Computed values

[PBE] FeIn2S4 in I41/amd, Ag substituting for Fe, 1 in 4: density of states within about 0.4 eV of the Fermi level = 0.281 states/eV per atom, spin polarisation near the Fermi level = -83.16 %, net spin moment of the cell = 13 μB, largest spin moment on one atom = 3.372 μB
[r2SCAN] Sn3PtTe8 in P-3m1, trigonal: density of states within about 0.4 eV of the Fermi level = 0.470 states/eV per atom
[r2SCAN] orthorhombic NiGe in Pnma, (100) surface, 10.5 Å film (remark: doubtful: it includes the strain energy of another functional's geometry): surface energy = 1.92 J/m²
[PBEsol] HfWTi2O8 in Pm, monoclinic, tantalum substituting for titanium (site 1 of 2), sublattice concentration 1/8: substitution energy = 0.95 eV
[PET-MAD-S 1.6 (machine-learned potential)] AgCd in P-6m2, (11-20) surface, 10.5 Å film: surface energy = 0.84 J/m²
[PBEsol] HfNb3Ti2C6 in C2/m, monoclinic, (100)-oriented surface, 6.6 Å thick film: surface energy = 1.82 J/m²
[r2SCAN] Ba in Fm-3m, (111) surface, 14.3 Å film (remark: doubtful): density of states within about 0.2 eV of the Fermi level = 1.909 states/eV per atom
[r2SCAN] NaLiGa2Te4 in I-4, tetragonal, (100)-oriented surface, 10.1 Å thick film: ionization potential = 5.45 eV
[PBEsol] HgZnSeTe in P3m1, trigonal: volume = 28.3 Å³ per atom
[PBEsol] VCoSi in I-4m2, tetragonal, niobium substituting for vanadium, 1 in every 8, with -1% equibiaxial strain parallel to (001) in the ordered crystal's frame: lattice constant a = 3.753 Å, lattice constant c = 5.460 Å, mean distance from the doped site to its 4 nearest neighbours = 2.365 Å, change in volume per atom = 1.001 %
[PBE] IrPt in C2/m, monoclinic, (100)-oriented surface, 18.0 Å thick film: work function = 5.54 eV
[r2SCAN+rVV10] Ga3AlN3P in Cm: energy of formation = -0.63 eV per atom